Calculated properties

Crystal	Symmetry	Case	Theory	me* [m₀]
ordered GeSe0.25S0.25Te0.5	Pm	1 + 1 superlattice	mTASK	0.22